{"compound": "GaBiTe₃", "space_group": "R3m", "method": "PET-OMAD-S (machine-learned potential)", "elastic stiffness c11 [GPa]": 48.95, "elastic stiffness c12 [GPa]": 40.32, "elastic stiffness c13 [GPa]": 43.37, "elastic stiffness c33 [GPa]": 64.59, "elastic stiffness c44 [GPa]": -27.31}